Calculated properties

gaseous SO2F, name: fluorodioxosulfur; binary-encounter-Bethe (BEB) theory on Hartree-Fock orbitals with an ωB97M-V threshold (remark: this method missed its lab check); total electron ionization (EI) cross-section maximum: 5.58 Å²
gaseous GeMe3I, name: iodotrimethylgermane; binary-encounter-Bethe (BEB) theory on Hartree-Fock orbitals with an ωB97M-V threshold (remark: this method missed its lab check); total electron ionization (EI) cross-section maximum: 17.7 Å²
gaseous SeI4, name: selenium tetraiodide; binary-encounter-Bethe (BEB) theory on G0W0 levels//ωB97X-D3(BJ) (remark: this method missed its lab check); total electron ionization (EI) cross-section maximum: 27.9 Å²
gaseous Mn(MeCp)(CO)2, name: dicarbonyl(methylcyclopentadienyl)manganese; binary-encounter-Bethe (BEB) theory on G0W0 levels//ωB97X-D3(BJ) (remark: not checked against measurements; a ground state's spin is unsure); total electron ionization (EI) cross-section maximum: 25.1 Å²; electron kinetic energy at the ionisation cross-section peak (E_peak): 82 eV
gaseous [InF3]2, name: indium trifluoride dimer; binary-encounter-Bethe (BEB) theory on Hartree-Fock orbitals with an ωB97M-V threshold (remark: this method missed its lab check; its ionization threshold is unsure); total electron ionization (EI) cross-section maximum: 12.1 Å²
gaseous Cr(CO)4(N2), name: tetracarbonyl(dinitrogen)chromium; binary-encounter-Bethe (BEB) theory on G0W0 levels//ωB97X-D3(BJ) (remark: not checked against measurements); total electron ionization (EI) cross-section maximum: 19.5 Å²; electron kinetic energy at the ionisation cross-section peak (E_peak): 94 eV
gaseous GeH3(CF3), name: (trifluoromethyl)germane; binary-encounter-Bethe (BEB) theory on Hartree-Fock orbitals with an ωB97M-V threshold (remark: this method missed its lab check); total electron ionization (EI) cross-section maximum: 8.08 Å²
gaseous PCl2(OSiMe3), name: dichloro(trimethylsiloxy)phosphine; binary-encounter-Bethe (BEB) theory on G0W0 levels//ωB97X-D3(BJ) (remark: this method missed its lab check); total electron ionization (EI) cross-section maximum: 24.2 Å²
gaseous Hf(NH2)(NMe2)3, name: amidotris(dimethylamido)hafnium; binary-encounter-Bethe (BEB) theory on G0W0 levels//ωB97X-D3(BJ) (remark: not checked against measurements); total electron ionization (EI) cross-section maximum: 34.8 Å²; electron kinetic energy at the ionisation cross-section peak (E_peak): 72 eV
gaseous HfCl(NH3), name: amminechlorohafnium; binary-encounter-Bethe (BEB) theory on G0W0 levels//ωB97X-D3(BJ) (remark: not checked against measurements); total electron ionization (EI) cross-section maximum: 14.7 Å²; electron kinetic energy at the ionisation cross-section peak (E_peak): 54 eV
gaseous GaCl(AsH3), name: (arsine)chlorogallium; binary-encounter-Bethe (BEB) theory on G0W0 levels//ωB97X-D3(BJ) (remark: this method missed its lab check); total electron ionization (EI) cross-section maximum: 12.7 Å²
gaseous SnH2(NH2)2, name: diamidodihydridotin; binary-encounter-Bethe (BEB) theory on G0W0 levels//ωB97X-D3(BJ) (remark: this method missed its lab check); total electron ionization (EI) cross-section maximum: 10.5 Å²
gaseous Si(OMe)3(O2CH), name: (formato)trimethoxysilane; binary-encounter-Bethe (BEB) theory on G0W0 levels//ωB97X-D3(BJ) (remark: this method missed its lab check); total electron ionization (EI) cross-section maximum: 21.5 Å²
gaseous CI4, name: tetraiodomethane; binary-encounter-Bethe (BEB) theory on Hartree-Fock orbitals with an ωB97M-V threshold (remark: this method missed its lab check); total electron ionization (EI) cross-section maximum: 22.7 Å²
gaseous TiCp(OMe), name: (cyclopentadienyl)(methoxo)titanium; binary-encounter-Bethe (BEB) theory on G0W0 levels//ωB97X-D3(BJ) (remark: not checked against measurements); total electron ionization (EI) cross-section maximum: 21.7 Å²; electron kinetic energy at the ionisation cross-section peak (E_peak): 74 eV
gaseous Se(NCO)2, name: bis(isocyanato)selenium; binary-encounter-Bethe (BEB) theory on Hartree-Fock orbitals with an ωB97M-V threshold (remark: this method missed its lab check); total electron ionization (EI) cross-section maximum: 11.2 Å²
gaseous SeMeCl, name: chloro(methyl)selenium; binary-encounter-Bethe (BEB) theory on Hartree-Fock orbitals with an ωB97M-V threshold (remark: this method missed its lab check); total electron ionization (EI) cross-section maximum: 10.2 Å²
gaseous IrF(NH2), name: amidofluoroiridium; binary-encounter-Bethe (BEB) theory on G0W0 levels//ωB97X-D3(BJ) (remark: not checked against measurements; a ground state's spin is unsure); total electron ionization (EI) cross-section maximum: 10.7 Å²; electron kinetic energy at the ionisation cross-section peak (E_peak): 80 eV
gaseous BF3(OH2), name: aquatrifluoroboron; binary-encounter-Bethe (BEB) theory on G0W0 levels//ωB97X-D3(BJ) (remark: this method missed its lab check); total electron ionization (EI) cross-section maximum: 7.36 Å²
gaseous Ti(OMe)4(OMe2), name: (dimethyl ether)tetramethoxotitanium; binary-encounter-Bethe (BEB) theory on G0W0 levels//ωB97X-D3(BJ) (remark: not checked against measurements); total electron ionization (EI) cross-section maximum: 32.4 Å²; electron kinetic energy at the ionisation cross-section peak (E_peak): 81 eV
gaseous IrOF4, name: tetrafluorooxoiridium; binary-encounter-Bethe (BEB) theory on G0W0 levels//ωB97X-D3(BJ) (remark: not checked against measurements); total electron ionization (EI) cross-section maximum: 10.8 Å²; electron kinetic energy at the ionisation cross-section peak (E_peak): 112 eV
gaseous Sn(nBu)Cl2, name: butyldichlorotin; binary-encounter-Bethe (BEB) theory on Hartree-Fock orbitals with an ωB97M-V threshold (remark: this method missed its lab check); total electron ionization (EI) cross-section maximum: 20.3 Å²
gaseous SnH2(vinyl), name: dihydrido(vinyl)tin; binary-encounter-Bethe (BEB) theory on G0W0 levels//ωB97X-D3(BJ) (remark: this method missed its lab check); total electron ionization (EI) cross-section maximum: 10.6 Å²
gaseous InH3(py), name: trihydrido(pyridine)indium; binary-encounter-Bethe (BEB) theory on G0W0 levels//ωB97X-D3(BJ) (remark: this method missed its lab check); total electron ionization (EI) cross-section maximum: 18.7 Å²
gaseous BH(OH), name: hydrido(hydroxo)boron; binary-encounter-Bethe (BEB) theory on Hartree-Fock orbitals with an ωB97M-V threshold (remark: this method missed its lab check); total electron ionization (EI) cross-section maximum: 4.08 Å²
gaseous MoO2Cl, name: chlorodioxomolybdenum; binary-encounter-Bethe (BEB) theory on G0W0 levels//ωB97X-D3(BJ) (remark: not checked against measurements); total electron ionization (EI) cross-section maximum: 10.6 Å²; electron kinetic energy at the ionisation cross-section peak (E_peak): 84 eV
gaseous AlHCl2, name: dichlorohydridoaluminium; binary-encounter-Bethe (BEB) theory on Hartree-Fock orbitals with an ωB97M-V threshold (remark: this method missed its lab check); total electron ionization (EI) cross-section maximum: 9.18 Å²
gaseous Sn(OtBu)2, name: bis(tert-butoxo)tin; binary-encounter-Bethe (BEB) theory on G0W0 levels//ωB97X-D3(BJ) (remark: this method missed its lab check); total electron ionization (EI) cross-section maximum: 31.5 Å²
gaseous SiH2Me, name: dihydrido(methyl)silicon; binary-encounter-Bethe (BEB) theory on G0W0 levels//ωB97X-D3(BJ) (remark: this method missed its lab check); total electron ionization (EI) cross-section maximum: 7.77 Å²
gaseous MgCpPh, name: (cyclopentadienyl)(phenyl)magnesium; binary-encounter-Bethe (BEB) theory on Hartree-Fock orbitals with an ωB97M-V threshold (remark: this method missed its lab check); total electron ionization (EI) cross-section maximum: 26.2 Å²
gaseous SbHMe, name: hydrido(methyl)antimony; binary-encounter-Bethe (BEB) theory on Hartree-Fock orbitals with an ωB97M-V threshold (remark: this method missed its lab check); total electron ionization (EI) cross-section maximum: 8.47 Å²
gaseous [LiCl]2, name: lithium chloride dimer; binary-encounter-Bethe (BEB) theory on G0W0 levels//ωB97X-D3(BJ) (remark: this method missed its lab check); total electron ionization (EI) cross-section maximum: 10.7 Å²